DFT results

[LAK on r²SCAN geometries] underdense amorphous InGaZnO₄ of density 5.53 g/cm³, Ga atom (bonded to 4 O; 3.60 Å from the defect) at interstitial H (charge +1; as a hydroxyl; nearest metals Zn at 2.5 Å, Zn at 2.5 Å, In at 2.8 Å, Zn at 3.4 Å and In at 3.5 Å) (remark: such values missed their lab check; a learned potential made the glass): C_Q(⁷¹Ga) = -22.2 MHz